Simulation summary

Formula & Space group & Theory & Remark & Energy of mixing from Y3LuB4 and Y3LuGa4 in the Cm structure [meV/atom] \\
\hline
Y$_{3}$LuGa$_{2}$B$_{2}$ & Cm & MACE-MPA-0 (machine-learned potential) & doubtful: the cell and its end members may not have kept one structure & 209.3 \\